formula; space group; method; result
NiCoGeO₄; P4₁22, tetragonal; r2SCAN+U; "number of 4p electrons per germanium atom in filled states 0.9; DOS-weighted average of E − E_VBM over occupied Ge 4p states -5.72 eV; number of 2p electrons per oxygen atom in filled states 5.1; DOS-weighted average of E − E_VBM over occupied O 2p states -3.82 eV"
Sn₅Te₆; R3̄m, rhombohedral; r2SCAN+rVV10; "number of 5s electrons per tin atom in filled states 1.8; EF-referenced center of mass of the occupied Sn 5s partial DOS -6.35 eV; number of 5p electrons per tin atom in filled states 2.1; number of 5s electrons per tellurium atom in filled states 1.8; EF-referenced center of mass of the occupied Te 5s partial DOS -11.27 eV; number of 5p electrons per tellurium atom in filled states 4.2"
KTbCr₂O₈; P2₁2₁2₁, orthorhombic; r2SCAN meta-GGA; "number of 3p electrons per potassium atom in filled states 6.0; DOS-weighted average of E − E_VBM over occupied K 3p states -10.89 eV; number of 5d electrons per terbium atom in filled states 1.1; DOS-weighted average of E − E_VBM over occupied Tb 5d states -2.90 eV; number of 3d electrons per chromium atom in filled states 3.9; DOS-weighted average of E − E_VBM over occupied Cr 3d states -3.62 eV"
K5LiBr6; C2/m; r2SCAN+rVV10; "number of 3p electrons per potassium atom in filled states 6.0; DOS-weighted average of E − E_VBM over occupied K 3p states -11.49 eV; number of 4p electrons per bromine atom in filled states 5.8; DOS-weighted average of E − E_VBM over occupied Br 4p states -0.61 eV"